DFT results

Formula & Space group & System & Theory & Remark & Minimum principal component of the elastic dipole tensor for q = 0 (positive = expansive) [eV] & Intermediate eigenvalue of the elastic dipole tensor in charge state 0 (positive for lattice expansion) [eV] & Largest eigenvalue of the defect force-dipole tensor at charge 0 (positive when the defect expands the lattice) [eV] \\
\hline
α-quartz silicon dioxide & #154 & Si-site Sc ($\mathrm{Sc_{Si}}$), lowest formation energy configuration for each q & DD-r2SCAN & the supercell may bias an open shell's anisotropy; not checked against measurements & 0.8 & 2.9 & 10.9 \\